ClISe (P1, no. 1) by r2SCAN+rVV10 -> valence-band separation Ev1 − Ev2 0.83 eV